DFT results

* reaction Ru(CH2CHCHCH2)(PhEt)* → Ru(cyclo[C(CH2CH2)CHCHCHCHCH])(CH2CHCHCH2)* + H* on Ru(10-15) precovered with 11.8 H per nm², 1.69 nm² cell, PhEt: ethylbenzene: rev-vdW-DF2 d(C–H) at the transition state for the bond being cleaved 1.58 Å, absolute value of the transition-state imaginary frequency, frozen slab 819 1/cm, net Bader charge of the adsorbate at the transition state -0.42 e, ZPE(TS) − ZPE(reactant state) -0.15 eV
* AlSb (F-43m) with O on 1.56% of the Sb sites (2.7×10²⁰ cm⁻³), periodic array of neutral dopants, at the undoped r2SCAN+rVV10 lattice, site symmetry 3m, no spin-orbit coupling: r²SCAN (remark: not checked against measurements) percentage contribution of oxygen to the conduction band minimum (CBM) 0.2 %, minority-minus-majority spin splitting of the conduction band minimum (CBM) 0.012 eV
* diamond cubic Si (space group Fd-3m), Se on Si's site next to interstitial Cl, charge 0, spin 1/2, about Cs symmetry, nucleus: Si with 1 Cl at 2.06 Å and 3 Si at 2.32 to 2.33 Å, 4.76 Å from the atom with the most spin: r2SCAN on HSE06 geometries (remark: probably depends on the cell's size; sensitive to the k-mesh) site spin magnetisation (Voronoi-cell integration) 0.015 electrons
* the aqueous cleavage of the Ge-Ge bond of Ge(GeH3)(OH)F-GeH3 (a cluster model of germanium) by HF, 3 further explicit waters, etchant at 1 mol/L, associative path: ωB97M-V/C-PCM//B3LYP-D4 (remark: this method missed its lab check; ωB97M-V's barriers for Ge and SiGe are far above those from measured etch rates) maximum Gibbs energy rise from the reactants or any minimum to a later transition state at 25 °C 150.1 kJ mol⁻¹, log10 of the Eyring rate constant per bond (s⁻¹) at 25 °C and 1 M etchant -13.5
* theta-Al2O3, migration of the zinc interstitial, path: the lowest for long-range travel along one line, charge +2: r²SCAN (remark: a rival form or path lies close; it may have changed its form; not checked against measurements) Em at -2% biaxial (001) in-plane strain 1.501 eV
* 4H-SiC(0001) with one Si–H bond at every outermost Si atom, gain peak (mostly the antisymmetric C-H stretch of CH3 bonded to N; the higher in wavenumber of 2 such) in the infrared difference spectrum (after less before, reacting groups only, field normal to the surface, 20 cm-1 line width) of the step Si-H* + Hf(NMe2)4 → Si-Hf(NMe2)3* + HNMe2, 1.0 nm² cell: r2SCAN+rVV10 (remark: the product may have lower forms) ν̃_harm 3070 1/cm
* CH3O on Ir(211) with 9.1 preadsorbed CO per nm², 1.09 nm² cell: RPBE//rev-vdW-DF2 (remark: the same calculation in rev-vdW-DF2 missed its lab check on clean surfaces) formation energy relative to CH4(g), H2O(g) and H2(g) 2.72 eV, ΔΔE_ads vs. clean surface (positive = weaker binding) 1.74 eV
* ZB InP, N_P-v_In associate, charge -3, C3v symmetry, atom: the defect's N, with 3 In as neighbours: r²SCAN on-site IFC along the stiffest principal axis (rest of the lattice fixed) 16.3 eV/Å², on-site IFC (intermediate axis, other atoms fixed) 16.2 eV/Å², on-site force constant along the softest direction (all other atoms fixed) 1.98 eV/Å²
* densified a-SiO2 with one extra In atom, charge 0, mean over cells' lowest sites: DD-PBE0 on r2SCAN geometries (remark: not checked against measurements; the glass is a bond-switching model) solution energy relative to an isolated In atom 0.50 eV
* tetragonal TiSrO3 (space group I4/mcm), point defect Au_Ti, charge -1, atom: Au with 6 O at 1.99 to 2.34 Å, part of the defect: HSE06 ΔSCF on r2SCAN geometries (remark: such values missed their lab check, which had only other elements; the frozen core may make Au's shifts too large) Au 4f core-level binding energy shift relative to substitutional Au on the Ti site in charge state -3 2.24 eV
* ZrSiO4 (space group I41/amd), vacancy of Si, charge 0, spin 1, about C1 symmetry, nucleus: Si with 4 O at 1.62 to 1.64 Å, 3.07 Å from the atom with the most spin: r2SCAN on HSE06 geometries (remark: a lower, rearranged state exists; the state is in doubt) site spin magnetisation (Voronoi-cell integration) 0.000 electrons
* MoC (space group P-6m2), bismuth diffusion via vacancies, on Mo's site, paired with a vacancy of Mo, rich limits set by the pure elements or spontaneous vacancies, ignoring other compounds: RPBE on r2SCAN geometries (remark: the same calculation in r2SCAN missed its lab check; diffusion in real samples may be far faster) activation energy of diffusion with equilibrium vacancies, Mo-rich 7.68 eV, activation energy of diffusion with equilibrium vacancies, C-rich 7.31 eV
* Ta2N (space group P-31m), scandium diffusion via vacancies, on Ta's site, paired with a vacancy of Ta, rich limits set by the pure elements or spontaneous vacancies, ignoring other compounds: optB86b-vdW on r2SCAN geometries (remark: the same calculation in r2SCAN missed its lab check; diffusion in real samples may be far faster) activation energy of diffusion with equilibrium vacancies, Ta-rich 6.31 eV, activation energy of diffusion with equilibrium vacancies, N-rich 4.76 eV
* ferroelectric Pca2_1 Hf0.5Zr0.5O2(001) film sandwiched between Ta-terminated TaN(111) electrodes under short-circuit conditions, 8 cation planes thick, ordered alloy, rock-salt TaN strained to fit the film, abrupt single-domain model, polarization counted from cubic fluorite, with 1/2 O removed for each outermost cation at its top interface, polarized toward the top interface: PBEsol on r2SCAN+rVV10 geometries (remark: not checked against measurements; an electrode reconstructed; an electrode reconstructed in the reference capacitor) n-type Schottky barrier shift at the top interface with respect to the stoichiometric case -1.12 eV
* pristine TiN(100), F atom (bonded to Ti of the surface) of reacted CF (split into C (on N and Ti) and F (on Ti)), coverage 0.86 per nm²: PBEsol ΔSCF on r2SCAN+rVV10 geometries (remark: its lab check passed, but had no case like this; other products may be lower) EB(F 1s) (EF = 0, calibrated to one experimental line) 683.92 eV
* monoclinic HfO2 (space group P21/c), N on O's site next to N on O's site, on the O site with 4 Hf neighbours at a mean 2.20 Å and the O site with 4 Hf neighbours at a mean 2.20 Å, net spin 0 μB at charge 0 and 1 μB at charge -1, in a metastable form at charge 0: HISS + one-dimensional multiphonon theory with HSE06 coupling (remark: one charge is never the lowest (negative U); a lower electronic state was found; the carrier changes its orbital on the way; the host also self-traps holes; other routes probably dominate; such values missed their lab check badly, and real capture can be far faster) direct MPE hole capture cross section at 300 K (initial charge -1) 3.6e-20 cm²
* 2H-WSe2, O_Se-v_W associate, 2H polytype, at the measured lattice, charge -3, Cs symmetry, local vibrational mode: the 2nd highest of 4, an asymmetric W-O-W stretch: GGA-PBEsol ν_harm 478 1/cm
* Al3Y (space group P63/mmc), antisite disorder, long-range order parameter 0.75, where 1 is ordered and 0 random: r2SCAN on PBEsol geometries (remark: the lattice partly rebuilt itself on relaxing) approx. Y share of PDOS(EF) 67 %, approx. Al share of PDOS(EF) 33 %
* wurtzite GaN, In_Ga-Mn_Ga associate, charge -1, spin 5/2, about Cs symmetry, nucleus: Mn with 4 N at 2.06 to 2.07 Å, part of the defect and with the most spin: HSE06 site spin magnetisation (Voronoi-cell integration) 4.557 electrons, s-projected spin magnetization within the atom's PAW sphere 0.028 electrons, p-orbital spin population in the atom's PAW sphere 0.073 electrons, d-orbital spin population in the atom's PAW sphere 4.293 electrons
* Ru72W18N10 (amorphous), melt-quenched: GGA-PBEsol (remark: a learned potential made the glass) mass density (ρm) 13.3 g/cm3
* exchange reaction InHCl2(g) + BH3(g) → InH2Cl(g) + BH2Cl(g): collision-limit rate theory on r2SCAN-D4//ωB97X-D3(BJ) (remark: not checked against measurements; no saddle was found, and the real rate may be far lower) upper bound on log10(k∞/cm³ molecule⁻¹ s⁻¹) at 100 °C -9.8, upper bound on log10(k∞/cm³ molecule⁻¹ s⁻¹) at 200 °C -9.6, upper bound on log10(k∞/cm³ molecule⁻¹ s⁻¹) at 300 °C -9.5, upper bound on log10(k∞/cm³ molecule⁻¹ s⁻¹) at 400 °C -9.4
* P-3m1 HfS2 doped with 6.2×10^20 cm^-3 Nb on Hf sites (4.17% substitution), bulk layered crystal, periodic array of neutral dopants, at the undoped r2SCAN+rVV10 lattice, site symmetry 2/m, no spin-orbit coupling: LAK on r2SCAN+rVV10 geometries (remark: not checked against measurements; another form is close in energy, and other methods may prefer it) shift ΔE of the lowest CBM-derived majority-spin level upon doping -0.296 eV, percentage spectral weight in the lowest-lying majority-spin level of the split conduction band bottom 30 %, ΔE on doping (2nd-lowest sublevel of the split CB edge, majority spin) 0.064 eV, majority-spin spectral weight of the second-lowest level of the split bottom of the conduction band 47 %
* pristine GaAs(110), C atom (bonded to 2 H, C and Ga; C-C 1.53 Å, C-Ga 2.06 Å) of intact adsorbed GaEt3, coverage 0.74 per nm²: r2SCAN ΔSCF on r2SCAN+rVV10 geometries (remark: its lab check passed, but had no case like this; at best metastable, as a reacted form is lower) C 1s binding energy (referenced to the vacuum level of the adsorbate-free surface, calibrated to one measured line) 288.37 eV
* the aqueous cleavage of the B-O bond of B(OH)2-OSi(OH)3 (a cluster model of borosilicate glass) by H3PO4 with H3O⁺, 3 further explicit waters, etchant at 1 mol/L, its parts already together, associative path: LC-ωPBE-D3(BJ)/SMD//B3LYP-D4 (remark: this method missed its lab check) Gibbs free energy of the reactant complex relative to the separated reactants at 25 °C 22.2 kJ mol⁻¹, free energy of the B–O bond-forming transition state TS1 relative to the isolated reactants at 25 °C 55.4 kJ mol⁻¹, G(first intermediate, adduct) − G(separated reactants) at 25 °C 36.3 kJ mol⁻¹, Gibbs free energy of the second intermediate (adduct) relative to the separated reactants at 25 °C 60.9 kJ mol⁻¹, Gibbs free energy change from the separated reactants to the product complex at 25 °C 44.0 kJ mol⁻¹